DFT results

DFT (r2SCAN) predicts that the (110) surface of MgScRhZn (F-43m) (4.5 Å film) has a density of states within about 0.2 eV of the Fermi level of 0.931 states/eV per atom.
DFT (PBEsol) gives Sr replacing Y in tetragonal YAl6 (P4/nbm, no. 125) (1 out of 4) a density of states within about 0.4 eV of the Fermi level of 0.304 states/eV per atom.
HISS gives S replacing Te in monoclinic CsNaHgTe2 (C2/m, no. 12) (1 out of 12) a calculated widest gap near the Fermi level of 2.813 eV and a calculated gap between filled and empty levels of 2.813 eV.
DFT (r2SCAN) predicts that a neutral As vacancy (site 4 of 5) in monoclinic InGa6P2As5 (Cm, no. 8) (42-atom supercell, referenced to the pure elements) (remark: doubtful) has a formation energy of 3.78 eV.
HSE12s predicts that a (110)-oriented surface of tetragonal Y4ScCu5 (P4/mmm, no. 123) (9.6 Å thick film) has a calculated band gap of 0.00 eV.
DFT (r2SCAN) gives a neutral Be vacancy (next to 3 S and 1 Se) in rhombohedral Be2Zn3S3Se2 (R3m, no. 160) (40-site supercell) (remark: doubtful: the moment doesn't fit the electron count, so bands are partly filled on this k-mesh) a net spin moment of the cell of 1.556 μB and a largest spin moment on one atom of 0.259 μB.
DFT (PBEsol) predicts that a (010)-oriented surface of orthorhombic CoPt6Ni5 (Cmmm, no. 65) (11.4 Å thick film) has a work function of 5.40 eV.
r2SCAN+D3(BJ)+SOC gives a 2D sheet of monoclinic CdClI (P21/m, no. 11) (number of layers: 1) an ionization potential of 6.60 eV.